PBEsol gives Te substituting for Br in a sheet of NiBr2 (1 in 24) a substitution energy E_sub of 1.47 eV.

RPBE predicts that an In dopant on a Sn site (In_Sn) in a sheet of SnSb2Te4 (1 in 4) (remark: doubtful: it includes the strain energy of another functional's geometry) has a substitution energy E_sub of 0.25 eV.

PET-OMat-S (machine-learned potential) predicts that Pt substituting for Cu (next to 2 Al, 4 Co and 8 Cu) in CoCu2Al (P4mm) (1 in 16) has a substitution energy E_sub of -0.46 eV.

PBE predicts that a Ga dopant on a Pb site (Ga_Pb) in orthorhombic lead fluoride (1 in 8) (remark: doubtful: it includes the strain energy of another functional's geometry) has a substitution energy E_sub of 1.54 eV.

r2SCAN+D3(BJ) gives a S dopant on an I site (S_I) in K3ClI2 (P-3m1) (1 in 8) a substitution energy E_sub of 2.85 eV.

SevenNet-l3i5+D3(BJ) (machine-learned potential) gives a S dopant on a N site (S_N) (site 2 of 6) in InAlN2 (P3m1) (1 in 24) a substitution energy E_sub of -0.17 eV.

PBEsol gives an I dopant on a Te site (I_Te) (next to 2 Bi and 1 Sb) in a sheet of BiSbTe3 (1 in 12) a substitution energy E_sub of 0.01 eV.

SevenNet-l3i5+D3(BJ) (machine-learned potential) predicts that C substituting for N (next to 4 Ga) in InGa4N5 (I-4) (1 in 15) has a substitution energy E_sub of 2.71 eV.

PBE+D3(BJ) predicts that Bi substituting for Se in SnWS3Se (P3m1) (under -1% of biaxial strain in the (0001) plane, 1 in 4) has a substitution energy E_sub of 2.00 eV.

r2SCAN gives I substituting for Te (next to 2 Mn and 2 Zn) in MnZn2Te3 (Cm) (1 in 18) (remark: doubtful: it includes the strain energy of another functional's geometry) a substitution energy E_sub of 1.21 eV.

PBEsol+D3(BJ) gives a S dopant on an As site (S_As) in CuAu-I ordered GaInAs2 (1 in 16) (remark: doubtful: it includes the strain energy of another functional's geometry) a substitution energy E_sub of -0.19 eV.

PET-OMat-S (machine-learned potential) gives V substituting for Zr in TiZrS3Se (P3m1) (1 in 4) (remark: doubtful: it includes the strain energy of another functional's geometry) a substitution energy E_sub of 2.50 eV.

PET-OMAD-S (machine-learned potential) gives S substituting for Te (site 4 of 5) in CdHg4Te5 (Cm) (1 in 15) a substitution energy E_sub of 0.02 eV.

PBEsol gives a Ge dopant on an In site (Ge_In) in InScN2 (R-3m) (under -2% of biaxial strain in the (0001) plane ({111} on the underlying cubic axes), 1 in 7) a substitution energy E_sub of 0.99 eV.

PBEsol gives an As dopant on a Se site (As_Se) in Sn2S3Se (Imm2) (1 in 4) a substitution energy E_sub of 1.53 eV.

PBE gives an Au dopant on a Ni site (Au_Ni) in CaF2-type nickel disilicide (1 in 8) a substitution energy E_sub of 2.36 eV.